Within PBEsol, a (110)-oriented slab of thorium monoselenide (thickness ≈ 10 Å, Y substituted for the outermost Th) is found to have a mean nearest-neighbour (NN) spacing of 3.014 angstrom, a geometric thickness (center to center of the outermost atoms) of 7.568 angstrom and a nearest-neighbor distance between a substituted site and the rest of the film of 2.962 angstrom. Within mBEEF, LaIrGe (space group P6_3/mmc) (remark: doubtful: it includes the strain energy of another functional's geometry) is found to have a formation energy from the elements of -0.88 eV per atom. Within HSE06, the (100) facet of HfAuAg (space group P4/nmm) (5.1 Å thick film) (remark: doubtful: it includes the strain energy of another functional's geometry) is found to have a specific surface energy of 1.62 J/m^2. Within PET-MAD-S 1.6+D3(BJ) (machine-learned potential), Cs3KNa2P3H3 (space group R3) is found to have an isotropic shear modulus μ (Hill approximation) of 10.55 GPa, a Hill-averaged Young's modulus of 26.05 GPa, an ω_max(Γ) of the simulation cell of 2197 1/cm, a ΔE_mix vs. P3m1 CsNaPH and P3m1 CsKPH of -1.051 meV/atom, a Poisson's ratio νH in the Hill approximation of 0.234 and a vL (polycrystal) of 3.221 km/s. Within HSE06, the (101) facet of Ba5CaMg4 (space group P4/mmm) (12.6 Å thick film) is found to have a theoretical bandgap of 0.00 eV. ZrMoN2 (space group Pnma) was studied in HSEsol, where its DOS near EF (about ±0.4 eV) equals 0.214 states/eV per atom. Within r²SCAN+rVV10, CuNiZn2Si (space group P2/m) (remark: doubtful) is found to have a DOS near EF (about ±0.4 eV) of 0.242 states/eV per atom. Ta2Te2Se (space group Pm) was studied in SOGGA (remark: doubtful: it includes the strain energy of another functional's geometry), where its ΔE_mix vs. P21/m Ta2Se3 and P21/m Ta2Te3 equals 29.39 meV/atom.